Calculated properties

Crystal & Space group & Theory & Imaginary part of the interband dielectric function at 0.5 eV & Imaginary part of the interband dielectric function at 0.75 eV & Imaginary part of the interband dielectric function at 1 eV & Imaginary part of the interband dielectric function at 1.25 eV & Imaginary part of the interband dielectric function at 1.5 eV & Imaginary part of the interband dielectric function at 2 eV \\
\hline
Ag2AuAl & P4/nmm, tetragonal & r²SCAN & 54 & 31 & 37 & 31 & 19 & 16 \\